Calculated properties

When hexagonal CeMn3B2 [P6/mmm] is calculated with DFT (LDA), the net magnetic moment μ is 0.6 μB per atom.
We ran DFT (PBEsol) on Hf2TiIrO8 [C2/m] (-3% biaxial strain in the (001) plane) and found that its net magnetic moment μ is 0.1 μB per atom.
We ran OFR2 on orthorhombic Co3Si [Cmcm] and found that its net magnetic moment μ is 0.8 μB per atom.
We ran DFT (PBEsol) on monoclinic Ti2NbVO8 [P2/m] (+1% biaxial strain in the (001) plane) and found that its net magnetic moment μ is 0.2 μB per atom.